Computed values

We ran PBEsol on MgGdAg in P-62m (remark: not the ground state) and found that its net magnetic moment is 2.46 μB/atom.